Simulation summary

1. amorphous In-Ga-Zn oxide (In:Ga:Zn = 1:4:1), O atom (bonded to 3 Ga; 2.66 Å from the defect) at interstitial H (charge -1; as a hydroxyl; nearest metals Ga at 2.4 Å, Ga at 2.4 Å, Ga at 2.4 Å, Ga at 2.5 Å and Ga at 2.8 Å): DFT (r2SCAN) (remark: not checked against measurements; a learned potential made the glass; it may ionize in a larger cell; metals trap two of the electrons, and in HSE06 such forms are almost never as stable as charge +1; without the cell's charged background, about 0.2 eV higher per unit of positive charge; with the core hole its sign may differ) O 1s binding energy shift without final-state effects, relative to the O average in the defect-free film 0.89 eV, O 1s BE shift (initial state only, same atom, defective minus pristine) 0.14 eV